{"compound": "PdCu2Se4", "space_group": "Imma", "system": "neutral Se vacancy defect (Vac_Se) (next to 2 Cu and 2 Pd), 28 atoms/cell", "method": "HSE", "density of states within about 0.4 eV of the Fermi energy [states/eV per atom]": 0.412}